Computed values

Compound  Symmetry  System  Method  Remark  Result
clean β-Ga₂O₃(010) slab  -  F atom (bonded to 2 Ga of the surface) of reacted HF (split into F (on Ga) and H (on O)), coverage 0.73 per nm²  r2SCAN ΔSCF on r2SCAN+rVV10 geometries  its lab check passed, but had no case like this; the surface is metastable, as it has a lower form; other products may be lower  F 1s binding energy (referenced to the vacuum level of the adsorbate-free surface, calibrated to one measured line) 691.40 eV
HfO2  Pca21  F on O's site next to Ti on Hf's site, charge +2, spin 1/2, on the O site with 3 Hf at a mean 2.10 Å, about C1 symmetry, nucleus: Hf with 7 O at 2.11 to 2.22 Å, 2.16 Å from the atom with the most spin  PBEsol on HSE06 geometries  the electron may be partly the host's own  net unpaired spin inside the atomic Voronoi polyhedron -0.006 electrons
V_O with NH added near the interface between amorphous HfO₂ and monolayer WS₂  -  1.1 Å into the amorphous HfO2 from interface 1  HSE06+D3(BJ)  one site in one model; a metastable level; the passivant doesn't stay bonded at the defect; this method missed its lab check  thermodynamic charge transition level ε(+2/+1) relative to the valence band maximum of monolayer WS₂ 1.41 eV
isolated slab of 6 cation layers cleaved from bulk brookite TiO₂ parallel to (001)  -  indexed on a 9.2 × 5.4 × 5.1 Å cell, with 1 × (3 O replaced by 2 N) on each face per 50 Å² cell  r2SCAN+rVV10  not checked against measurements  average nearest-neighbour bond length in cation plane 1 counted inwards from the surface (mean of upper and lower faces) 1.875 Å; average nearest-neighbour bond length in cation plane 2 counted inwards from the surface (mean of upper and lower faces) 1.950 Å; average nearest-neighbour bond length in cation plane 3 counted inwards from the surface (mean of upper and lower faces) 1.942 Å
O vacancy next to 2 substitutional N on 2 neighboring O sites, near the interface of amorphous ZrO₂ on amorphous Al₂O₃  -  0.1 Å into the amorphous Al2O3 from interface 1  r2SCAN  one site in one model; the glass itself may hold the carrier; the defect moves or rebonds away from this site; includes a wider rearrangement of the stack; the same calculation in HSE06 missed its lab check  thermodynamic charge-state transition energy (0/-2) measured from the valence band top of amorphous ZrO₂ 3.68 eV
rutile tin dioxide  -  pair made of substitutional aluminum on the tin site and substitutional tantalum on the tin site, in its lowest form at each charge  HSE06  not checked against measurements  relaxation volume in charge state 0 -9.9 Å³; strain derivative of the formation energy in charge state 0 under tensile biaxial strain in the (001) plane 105 meV/%; ∂E_form/∂ε for [100] uniaxial loading with free lateral relaxation, tensile strain positive, charge 0 22 meV/%
amorphous In-Zn mixed oxide with a molar In-to-Zn ratio of 5:1  -  In atom (neighbours O at 2.07, 2.14, 2.17, 2.22 and 2.34 Å; H at 1.82 Å; nearest metal In at 3.17 Å; 1.82 Å from the defect) at interstitial H (charge -1; as H on metal; nearest metals In at 1.8 Å, In at 1.9 Å, Zn at 2.2 Å, Zn at 3.5 Å and In at 3.5 Å)  HSE06 ΔSCF on r2SCAN geometries  not checked against measurements; a learned potential made the glass; usually not the lowest form at this charge; without the cell's charged background, about 0.2 eV higher per unit of positive charge  ΔE_B(In 3d) with respect to the pristine-film In average -0.44 eV
Mo(110) surface with θ_O = 0.5 ML in threefold hollow sites and (2×1) order  -  one impact of a neutral 50 eV Ar atom, incident along the normal, aimed at a point 0.1 Å from the highest Mo atom, on a line that passes 1.77 Å from O 1.1 Å above the top and 1.78 Å from O 1.1 Å above the top, slab at 0 K  RPBE on r2SCAN geometries  not checked against measurements; one trajectory, not a mean  E(relaxed slab) + E(departed species at rest) − E(initial slab) − E(free projectile) 0.81 eV
silicon (100) surface, initially bare with p(2×2) buckled dimers, with 1.7 × 10¹⁴ N atoms/cm² adsorbed  -  reaction N(g) → N(surface), 1.18 nm² cell  RPBE//r2SCAN+rVV10  r2SCAN+rVV10 missed its lab check on metals; a rebuilt layer, which a real surface needn't reach  mean ΔE_rxn from zero up to this coverage -5.75 eV
bare (100) facet of MgO  -  reaction Mg(SCH3)2* + 2 H* (on O) → Mg vacancy holding 2 H + Mg(SCH3)2(g) at a top Mg atom (originally bonded to 5 O), 1.41 nm² cell  RPBE//r2SCAN+rVV10  not checked against measurements; a state may be metastable  ΔE_des of the etch product 1.97 eV
SiCO glass without hydrogen (carbon content 9 at.%, represented by Si₄₂C₁₀O₆₄)  -  reaction Si-O + HBr → Si-Br + H-O of one molecule with one Si-O bond, at one 1.68 Å bond picked for a low transition state, with the attacked Si bonded to 3 O and 1 C, and the leaving O to 2 Si at an angle of 125° to the bond, in the product  r2SCAN+rVV10  the glass is a bond-switching model  partial charge of the attacked silicon from Bader analysis 2.96 e; partial charge (Bader) on the leaving O -1.47 e; Bader charge of the molecule-derived Br -0.65 e; Bader charge q(H) of the transferred atom 0.64 e
HfZrO₄ (HZO)  Pc, no. 7  pair made of substitutional carbon on the oxygen site and substitutional titanium on the hafnium site, polar orthorhombic phase, Hf and Zr in alternate (001) planes, charge -1, spin 1/2, on the O site with 2 Hf and 1 Zr at a mean 2.11 Å, about C1 symmetry, nucleus: O with 1 Hf at 2.02 Å, 1 Ti at 2.09 Å and 1 Zr at 2.14 Å, 2.67 Å from the atom with the most spin  HSE06  this charge is never the stable one  ¹⁷O A_iso -10.9 MHz; electron–nuclear dipolar coupling constant T for ¹⁷O (A∥ = A_iso + 2T) -6.28 MHz; C_Q(¹⁷O) 1.76 MHz; quadrupolar asymmetry parameter η_Q 0.74; net unpaired spin inside the atomic Voronoi polyhedron 0.038 electrons; s-orbital spin population in the atom's PAW sphere 0.001 electrons
amorphous In-Ga mixed oxide with a molar In-to-Ga ratio of 1:2  -  Ga atom (bonded to 4 O at 1.78 to 1.84 Å), defect-free, quenched sample 3  r2SCAN with semicore states  such values missed their lab check; a learned potential made the glass  nuclear quadrupole coupling constant C_Q of ⁷¹Ga -20.4 MHz
amorphous In-Ga-Zn oxide (In:Ga:Zn = 1:1:2)  -  Ga atom (bonded to 4 O; 3.29 Å from the defect) at an O vacancy holding one H (charge -1; as H on metal; the missing O was bonded to 1 Ga and 2 Zn; nearest metals Zn at 1.6 Å, Ga at 1.7 Å, Zn at 2.1 Å, Zn at 3.2 Å and Ga at 3.3 Å)  LAK on r2SCAN geometries  such values missed their lab check; a learned potential made the glass; it may ionize in a larger cell; metals trap two of the electrons, and in HSE06 such forms are almost never as stable as charge +1  nuclear quadrupole coupling constant C_Q of ⁷¹Ga -17.8 MHz
gaseous AsMe2(OiPr)  -  name: isopropoxydimethylarsine  G0W0@ωB97X-D3(BJ)//ωB97X-D3(BJ)  not checked against measurements  binding energy of occupied level 14 counted down from the HOMO, degenerate levels counted once 22.3 eV; binding energy of occupied level 15 counted down from the HOMO, degenerate levels counted once 23.2 eV; binding energy of occupied level 16 counted down from the HOMO, degenerate levels counted once 24.5 eV; binding energy of occupied level 17 counted down from the HOMO, degenerate levels counted once 30.3 eV
amorphous In-Ga-Zn oxide (In:Ga:Zn = 2:3:1)  -  Zn atom (bonded to 4 O; 3.26 Å from the defect) at an O vacancy holding one H (charge +1; as H on metal; the missing O was bonded to 2 In and 1 Ga; nearest metals Ga at 1.9 Å, In at 1.9 Å, In at 2.5 Å, Ga at 2.9 Å and Zn at 3.0 Å)  LAK on r2SCAN geometries  such values missed their lab check; a learned potential made the glass; the sign means little, as η is near 1  nuclear quadrupole coupling constant C_Q of ⁶⁷Zn 5.4 MHz
[Cu(C₉H₆NO)(H₂O)](aq)  -  T-shaped, singlet, ligand bound by 1 phenolic O and 1 ring N; ligand, in any protonation state: 8-hydroxyquinolinate  ωB97M-V/SMD//B3LYP-D4 with 12 explicit outer waters  -  net intrinsic atomic orbital charge of the outer-sphere water molecules -0.10 e
alpha-Al2O3  R-3c  Ga on Al's site next to N on O's site, charge +2, spin 1/2, about C1 symmetry, nucleus: Ga with 5 O at 1.82 to 2.13 Å, part of the defect, 2.64 Å from the atom with the most spin  PBEsol on HSE06 geometries  the isotropic part lacks core polarization  gallium-69 contact hyperfine constant -25.4 MHz; ⁶⁹Ga anisotropic hyperfine parameter b (A∥ = a + 2b) 2.02 MHz
GaF₃(011̄2), fivefold site  -  ligand transfer F* + AlCl3 → Cl* + AlFCl2, which hands Cl to a top Ga atom (originally bonded to 5 F), 2.01 nm² cell  r2SCAN+rVV10  this method missed its lab check on barriers; no saddle was found; the ligand ends on another atom  ΔE‡ relative to the adsorbed state 2.13 eV
Ge_db (back-bonded to three O) near the interface of a nitrided GeO₂ film on a Ge(001) substrate  -  5.1 Å into the amorphous GeO2 from interface 1, total charge 0, reaction: Ge• + HF → Ge-F + H  LC-ωPBE + transition-state theory with a kT/h prefactor  one path at one site in one model; the released atom ends up bonded, not free; an end point may not be fully relaxed; more than one step, with one saddle converged; not checked against measurements  lg(k_f/s⁻¹), ZPE-corrected, at 125 °C -6.5; lg(k_f/s⁻¹), ZPE-corrected, at 400 °C 1.7
an O vacancy with added H near the interface of Si4O5N2 on Si(001)  -  0.6 Å into the amorphous Si4O5N2 from interface 1  r2SCAN  one site in one model; not checked against measurements  E_b,H (positive if bound) w.r.t. interstitial H 4.3 Å into amorphous Si₄O₅N₂ at E_F = E_V(Si) 1.83 eV; energy gained by binding H, relative to interstitial H 4.3 Å into a-Si₄O₅N₂, for E_F at the centre of the Si gap 2.09 eV; E_b,H (positive if bound) w.r.t. interstitial H 4.3 Å into amorphous Si₄O₅N₂ at E_F = E_C(Si) 2.09 eV
amorphous Al₂O₃ film on amorphous InGaZnO₄  -  Sn on Ga's site with added H (charge +2; 2.0 Å into the amorphous InGaZnO4 from the interface; nearest its centre are O at 1.5 Å, O at 1.7 Å and H at 1.8 Å) in a stack  PBEsol on HSE06 geometries  atoms' shifts narrowly missed their lab check; one small model of the interface; includes a wider rearrangement of the stack  initial-state ΔBE(O 1s) due to the defect (single atom, higher ΔBE of 2 site types 3.6 Å from defect center) 0.78 eV; change in initial-state In 3d binding energy caused by the defect at one atom 4.0 Å from its centre 0.73 eV; change in initial-state Al 2p binding energy caused by the defect at one atom 4.4 Å from its centre 0.52 eV; change in initial-state Zn 2p binding energy caused by the defect at one atom 4.5 Å from its centre 0.29 eV; change in initial-state O 1s binding energy caused by the defect at one atom 4.5 Å from its centre 1.12 eV
VOCl₃ + SiH₂Cl₂ → VO(SiHCl₂)Cl₂ + HCl (silylation, gas phase)  -  -  PBE0-D3(BJ)//ωB97X-D3(BJ)  not checked against measurements; a species has a lower, rearranged form  ΔH_rxn at 298 K 99.0 kJ/mol
Al at the W Σ3 (112) symmetric tilt GB with [11̄0] tilt axis (bcc)  -  one solute atom per 0.74 nm²  RPBE  only its sign in r2SCAN was checked against measurements  solute-induced change in the work of separation per solute atom in the Rice-Wang model, lowest-energy site on either fracture surface (negative = embrittling) -1.11 eV